First-principles data

[r2SCAN meta-GGA] Sc5Ta2C4N3 (R-3m): formation energy = -1.39 eV per atom
[r2SCAN meta-GGA] TaNb2Al (P42/mmc): formation energy = -0.21 eV per atom
[r2SCAN meta-GGA] Tl2CuCdScTe4 (R3m): formation energy = -0.65 eV per atom
[r2SCAN meta-GGA] CsAu4Ga4 (I4/m): formation energy = -0.32 eV per atom